Calculated properties

Crystal; Case; Theory; Remark; Result
wurtzite AlN with Ca on 25% of the cation sites and Sn on 25% of the cation sites; stress-free, one quasi-random Al24Ca12Sn12N48 cell, uniform polarization reversal through the layered hexagonal structure; r²SCAN; not checked against measurements; "switching barrier 218.1 meV per formula unit; energy of the reversed state relative to the start, with the dopants left in place -2.5 meV per formula unit; spontaneous polarization (half the charge switched along c) 109.2 μC/cm²"
wurtzite AlN with Ca on 16.7% of the cation sites and Ti on 16.7% of the cation sites; (0001) film at -1% biaxial strain, one quasi-random Al32Ca8Ti8N48 cell, lowest unconstrained path found for polarization reversal in 48 formula units; r²SCAN; not checked against measurements; switching barrier 54.4 meV per formula unit
polar orthorhombic (Pca21) ZrO2 with Be on 3.12% of the cation sites and compensating vacancies on 1.56% of the O sites; (111) film at -2% biaxial strain, one quasi-random Zr31BeO63 cell, lowest unconstrained path found for polarization reversal in 32 formula units; HSE06 on r²SCAN+rVV10 geometries; "not checked against measurements; the path passes a structure below both polar states"; switching barrier 14.7 meV per formula unit
GaN (wurtzite), Be content 25% and Hf content 25% of cation sites; unstressed, one Ga24Be12Hf12N48 SQS, uniform polarity inversion across the flat-layer hexagonal state; r²SCAN+rVV10; not checked against measurements; "switching barrier 220.3 meV per formula unit; energy of the reversed state relative to the start, with the dopants left in place 14.5 meV per formula unit; spontaneous polarization (half the charge switched along c) 109.4 μC/cm²"
Zr-doped wurtzite AlN with Zr on 6.25% of cation sites and charge-compensating vacancies on 2.08% of cation sites; (0001) layer, +3% biaxial strain, one quasi-random Al44Zr3N48 structure, lowest polarization-inversion path found with no constraint on the path, 48 formula units; LDA; not checked against measurements; switching barrier 56.8 meV per formula unit
dysprosium-doped wurtzite GaN (4.17% of cation sites); unstressed, one Ga46Dy2N48 SQS, uniform polarity inversion across the flat-layer hexagonal state; r²SCAN; not checked against measurements; "switching barrier 462.7 meV per formula unit; energy of the reversed state relative to the start, with the dopants left in place 0.0 meV per formula unit; spontaneous polarization (half the charge switched along c) 130.7 μC/cm²"
GaN (wurtzite), Mg content 8.33% and Hf content 8.33% of cation sites; ε = -2% (biaxial), (0001) film, Ga40Mg4Hf4N48 SQS supercell, collective wurtzite-to-wurtzite inversion via the layered-hexagonal geometry; HSE06 on r²SCAN+rVV10 geometries; not checked against measurements; switching barrier 548.1 meV per formula unit
o-ZrO2 (Pca2₁, polar) with 1.56% of O sites vacant and uncompensated; (001) film, in-plane strain 0% (biaxial), Zr32O63 cell, uniform P → −P path via the tetragonal structure; GGA-PBEsol; not checked against measurements; "switching barrier 43.4 meV per formula unit; energy of the reversed state relative to the start, with the dopants left in place 0.1 meV per formula unit; spontaneous polarization (half the charge switched along c) 55.4 μC/cm²"
AlN (wurtzite), Zn content 16.7% and Hf content 16.7% of cation sites; (0001) layer, +1% biaxial strain, one quasi-random Al32Zn8Hf8N48 structure, lowest polarization-inversion path found with no constraint on the path, 48 formula units; r²SCAN+rVV10; not checked against measurements; switching barrier 70.5 meV per formula unit
AlN (wurtzite), Mg content 16.7% and Zr content 16.7% of cation sites; (0001) layer, 0% biaxial strain, one quasi-random Al32Mg8Zr8N48 structure, lowest polarization-inversion path found with no constraint on the path, 48 formula units; LDA; not checked against measurements; switching barrier 61.3 meV per formula unit
Mg/Ta co-substituted Pca2₁ ZrO2 (Mg on 3.12% of cation sites, Ta on 6.25% of cation sites); no applied stress, one quasirandom Zr29Ta2MgO64 supercell, single-domain homogeneous reversal by way of the T phase (P4_2/nmc); r²SCAN+rVV10; not checked against measurements; "switching barrier 39.2 meV per formula unit; energy of the reversed state relative to the start, with the dopants left in place -0.8 meV per formula unit; spontaneous polarization (half the charge switched along c) 53.4 μC/cm²"
AlN (wurtzite), Zn content 8.33% and Ti content 8.33% of cation sites; (0001) layer, +3% biaxial strain, one quasi-random Al40Zn4Ti4N48 structure, lowest polarization-inversion path found with no constraint on the path, 48 formula units; HSE06 on r²SCAN+rVV10 geometries; not checked against measurements; switching barrier 66.0 meV per formula unit
polar orthorhombic (Pca21) Hf0.5Zr0.5O2 with Sn on 6.25% of the cation sites; (001) film at +2% biaxial strain, one quasi-random Hf15Zr15Sn2O64 cell, lowest unconstrained path found for polarization reversal in 32 formula units; HSE06 on r²SCAN+rVV10 geometries; "not checked against measurements; the path passes a structure below both polar states; its saddle is one of uniform reversal"; switching barrier 1.8 meV per formula unit
polar Pca2₁ phase of HfO2 with 12.5 cat.% Tm and compensating vacancies on 3.12% of O sites; no applied stress, one quasirandom Hf28Tm4O62 supercell, single-domain homogeneous reversal by way of the T phase (P4_2/nmc); HSE06 on r²SCAN+rVV10 geometries; not checked against measurements; switching barrier 37.4 meV per formula unit
polar orthorhombic (Pca21) ZrO2 with La on 6.25% of the cation sites and F on 3.12% of the anion sites; stress-free, one quasi-random Zr30La2O62F2 cell, lowest unconstrained path found for polarization reversal in 32 formula units; GGA-PBEsol; "not checked against measurements; its saddle is one of uniform reversal"; switching barrier 33.4 meV per formula unit
polar Pca2₁ phase of Hf0.5Zr0.5O2 with 12.5 cat.% Sc and compensating vacancies on 3.12% of O sites; (001) layer, +2% biaxial strain, one quasi-random Hf14Zr14Sc4O62 structure, lowest polarization-inversion path found with no constraint on the path, 32 formula units; r²SCAN+rVV10; not checked against measurements; switching barrier 20.6 meV per formula unit
GaN (wurtzite), Sr content 16.7% and Ge content 16.7% of cation sites; unstressed, one Ga32Sr8Ge8N48 SQS, uniform polarity inversion across the flat-layer hexagonal state; LDA; not checked against measurements; "switching barrier 421.0 meV per formula unit; energy of the reversed state relative to the start, with the dopants left in place -6.2 meV per formula unit; spontaneous polarization (half the charge switched along c) 125.1 μC/cm²"
polar orthorhombic (Pca21) Hf0.5Zr0.5O2 with Mg on 3.12% of the cation sites, compensating vacancies on 1.56% of the O sites and uncompensated vacancies on 1.56% of the O sites; stress-free, one quasi-random Zr16Hf15MgO62 cell, uniform polarization reversal with the polar and spacer layers swapping roles; LDA; not checked against measurements; "switching barrier 51.4 meV per formula unit; energy of the reversed state relative to the start, with the dopants left in place 24.2 meV per formula unit; spontaneous polarization (half the charge switched along c) 52.0 μC/cm²"
GaN (wurtzite), Mg content 8.33% and Ge content 8.33% of cation sites; unstressed, one Ga40Mg4Ge4N48 SQS, uniform polarity inversion across the flat-layer hexagonal state; LDA; not checked against measurements; "switching barrier 425.9 meV per formula unit; energy of the reversed state relative to the start, with the dopants left in place 1.9 meV per formula unit; spontaneous polarization (half the charge switched along c) 135.7 μC/cm²"
polar Pca2₁ phase of ZrO2 with 6.25 cat.% Tm and compensating vacancies on 1.56% of O sites; zero pressure, single Zr30Tm2O63 SQS realization, lowest switching path found with all atoms free to move independently, 32 f.u.; LDA; not checked against measurements; switching barrier 21.7 meV per formula unit
polar Pca2₁ phase of HfO2 with 6.25 cat.% La and compensating vacancies on 1.56% of O sites; (001) film, +1% biaxial strain, Hf30La2O63 SQS cell, homogeneous polarization switching via Pbcm with O crossing the cation planes; r²SCAN; not checked against measurements; "switching barrier 172.1 meV per formula unit; energy of the reversed state relative to the start, with the dopants left in place 6.9 meV per formula unit; spontaneous polarization (half the charge switched along c) 69.4 μC/cm²"
o-Hf0.5Zr0.5O2 (Pca2₁, polar) with 3.12% of O sites vacant and uncompensated; (001) layer, -2% biaxial strain, one quasi-random Hf16Zr16O62 structure, lowest polarization-inversion path found with no constraint on the path, 32 formula units; r²SCAN+rVV10; "not checked against measurements; a path that begins at a vacancy wasn't tried"; switching barrier 31.5 meV per formula unit
polar Pca2₁ phase of HfO2 with 6.25 cat.% Y and compensating vacancies on 1.56% of O sites; ε = -3% (biaxial), (001) film, Hf30Y2O63 SQS supercell, uniform P reversal along the tetragonal-mediated path; HSE06 on r²SCAN+rVV10 geometries; not checked against measurements; switching barrier 61.2 meV per formula unit
Ca/Mo co-substituted Pca2₁ ZrO2 (Ca on 6.25% of cation sites, Mo on 6.25% of cation sites); no applied stress, one quasirandom Zr28Ca2Mo2O64 supercell, single-domain homogeneous reversal by way of the T phase (P4_2/nmc); GGA-PBEsol; "not checked against measurements; probably an upper bound"; switching barrier 20.3 meV per formula unit
polar orthorhombic HfO2 (space group 29) with a cation-site Ce fraction of 12.5%; ε = 0% (biaxial), (001) film, Hf28Ce4O64 SQS supercell, uniform P reversal along the tetragonal-mediated path; r²SCAN; not checked against measurements; "switching barrier 63.1 meV per formula unit; energy of the reversed state relative to the start, with the dopants left in place 3.6 meV per formula unit; spontaneous polarization (half the charge switched along c) 46.7 μC/cm²"
Sr-doped, O-deficient Pca2_1 HfO2 with Sr on 3.12% of cation sites and O vacancies on 1.56% (charge-compensating) plus 3.12% (uncompensated) of the O sites; no applied stress, one quasirandom Hf31SrO61 supercell, single-domain homogeneous reversal by way of the T phase (P4_2/nmc); HSE06 on r²SCAN+rVV10 geometries; not checked against measurements; switching barrier 64.8 meV per formula unit
polar orthorhombic (Pca21) ZrO2 with Ba on 6.25% of the cation sites and compensating vacancies on 3.12% of the O sites; (111) film at +2% biaxial strain, one quasi-random Zr30Ba2O62 cell, uniform polarization reversal with oxygen crossing the cation planes, through Pbcm; r²SCAN; "not checked against measurements; the polar phase is strongly distorted"; "switching barrier 140.9 meV per formula unit; energy of the reversed state relative to the start, with the dopants left in place 7.4 meV per formula unit; spontaneous polarization (half the charge switched along c) 75.7 μC/cm²"
polar orthorhombic (Pca21) HfO2 with La on 6.25% of the cation sites and H on 3.12% of the anion sites; stress-free, one quasi-random Hf30La2O62H2 cell, uniform polarization reversal through the tetragonal structure; LDA; "not checked against measurements; the tetragonal structure is distorted"; "switching barrier 79.9 meV per formula unit; energy of the reversed state relative to the start, with the dopants left in place 39.3 meV per formula unit; spontaneous polarization (half the charge switched along c) 50.9 μC/cm²"
wurtzite AlN doped with Mg on 18.8% of cation sites and charge-compensated by vacancies on 6.25% of the N sites; zero pressure, single Al39Mg9N45 SQS realization, lowest switching path found with all atoms free to move independently, 48 f.u.; HSE06 on r²SCAN+rVV10 geometries; not checked against measurements; switching barrier 67.8 meV per formula unit
Sr/W co-substituted Pca2₁ Hf0.5Zr0.5O2 (Sr on 6.25% of cation sites, W on 6.25% of cation sites); no applied stress, one quasirandom Hf14Zr14Sr2W2O64 supercell, single-domain homogeneous reversal by way of the T phase (P4_2/nmc); r²SCAN+rVV10; not checked against measurements; "switching barrier 23.7 meV per formula unit; energy of the reversed state relative to the start, with the dopants left in place -12.7 meV per formula unit; spontaneous polarization (half the charge switched along c) 51.0 μC/cm²"
Al-doped ferroelectric ZrO2 (Pca21, 6.25% cation substitution, 1.56% of O sites vacant for charge compensation) with dopants filling adjacent (001) cation planes one after another; zero stress, Zr30Al2O63 supercell, homogeneous switching via Pbcm with O atoms crossing the cation planes; LDA; not checked against measurements; "switching barrier 104.1 meV per formula unit; energy of the reversed state relative to the start, with the dopants left in place -0.1 meV per formula unit; spontaneous polarization (half the charge switched along c) 68.9 μC/cm²"
polar orthorhombic (Pca21) ZrO2; (011) film at -2% biaxial strain, uniform polarization reversal with the polar and spacer layers swapping roles; r²SCAN; not checked against measurements; "switching barrier 34.5 meV per formula unit; spontaneous polarization (half the charge switched along c) 56.3 μC/cm²"